- MnFe2Zn4 (R-3m): MACE-MPA-0 (machine-learned potential) incompressibility 99 GPa
- ZrTi2InC (P4/mmm): hybrid DFT (HSE06) incompressibility 157 GPa
- Mg2ZnCu2O5 (Imm2), on the lattice of Mg2ZnCd2O5: HISS net spin moment 0.2 μB/atom
- YZrP (Fmmm): MACE-MPA-0 (machine-learned potential) V/N 21 Å³ per atom
- Ca2PtAu (Amm2): rSCAN E_f -0.9 eV per atom
- Na2SeI4 (I4/mmm): LAK calculated E_g 1.5 eV
- Ti3Ge (Pm-3n), on the lattice of Ti3Sn: DFT (r2SCAN) calculated E_g 0.0 eV
- Rb2NbO3F (I4mm): DFT (LDA) reciprocal of the direction-averaged inverse hole effective mass 1.656 m₀